{"formula": "Hf(OMe)4 adsorbed on Ru(0001), with a quarter layer of O in hcp hollows (2×2)", "case": "coverage 0.99 per nm², intact", "xc": "r²SCAN+rVV10", "shortest interfacial Hf-Ru bond, adsorbate Hf to substrate Ru [Å]": 2.79, "shortest interfacial Hf-O bond, adsorbate Hf to substrate O [Å]": 2.20, "shortest interfacial O-Ru bond, adsorbate O to substrate Ru [Å]": 2.16, "largest Hf-O bond length change, adsorbed minus free molecule [Å]": 0.237, "largest C-O bond length change, adsorbed minus free molecule [Å]": 0.037}